γ-nickel orthosilicate; WC; calculated bandgap 0.91 eV
Hf4WN4 (hafnium tungsten nitride) [I4/m], +3.6% biaxial strain in the (100) plane; TPSS; calculated bandgap 0.00 eV
Si5Ge3Sn2 [Cm], +0.75% uniaxial strain along [001]; DFT (r2SCAN); calculated bandgap 0.29 eV
intermetallic Mg6RhPt5 [Cmmm], -3% uniaxial strain along [010]; DFT (r2SCAN); calculated bandgap 0.00 eV
Ba2LaNbO6 [C2/m]; hybrid DFT (HSE06); calculated bandgap 4.63 eV
CsSnBr3 [P4/mbm], +1.5% biaxial strain in the (001) plane; DFT (PBEsol); calculated bandgap 0.52 eV
intermetallic La2Ni17 [R-3m]; HSE12s; calculated bandgap 0.00 eV
intermetallic Nb11W [Cmmm]; DFT (PBEsol); calculated bandgap 0.00 eV
Rb2Ag2HfSe4 [C222], on the lattice of Rb2Ag2HfS4; rMS-RPBEl; calculated bandgap 2.00 eV
Na4BaAs2 [R-3m]; TPSSh; calculated bandgap 1.14 eV
intermetallic Ta7Ni [I4/mmm], on the lattice of V7Ni; BEEF-vdW; calculated bandgap 0.00 eV
PdPbI6 (palladium lead iodide) [R-3m]; DFT (LDA); calculated bandgap 0.00 eV
Nb6CuAsP [P-6]; optB88-vdW; calculated bandgap 0.00 eV
GeSnSSe3 [Cm]; hybrid DFT (HSE06); calculated bandgap 0.87 eV
Ca3CoC4 [C2/m]; DFT (r2SCAN); calculated bandgap 0.00 eV
cesium diuranate (Cs2U2O7) [C2/m], +1.5% biaxial strain in the (001) plane; vdW-DF2; calculated bandgap 1.54 eV